First-principles data

r²SCAN+rVV10 with HSE06 band edges run on P4/mbm Hf3Ge2(110) on R-3 ZnTiO3(10-14) (remark: this method failed a lab check: a barrier's change between two metals on one substrate) finished: Schottky barrier to the conduction band = 0.83 eV, Schottky barrier to the valence band = 3.94 eV
r²SCAN run on PtCoO2 on 3C-SiC(110) finished: interface energy per unit area = -0.39 J/m2
r²SCAN run on molybdenum on top of silicon(110) finished: interface energy per unit area = 0.51 J/m2
r²SCAN run on Ti2AlN on top of gallium arsenide (001) finished: interface energy per unit area = -0.36 J/m2
r²SCAN+rVV10 run on germanium(100) with a Sr3P4(110) overlayer finished: interfacial work of separation = 1.13 J/m2, minimum distance across the interface d_min = 2.30 Å, interface dipole barrier = -1.49 eV
r²SCAN run on V3B2 on top of boron arsenide (001) finished: interface energy per unit area = 2.52 J/m2
r²SCAN run on ZrGa2 on InGaAs2(001) finished: interface energy per unit area = 0.60 J/m2
r²SCAN+rVV10 run on Al3Sc(111) on RuB2(110) (ruthenium diboride structure) finished: interfacial distance = 1.80 Å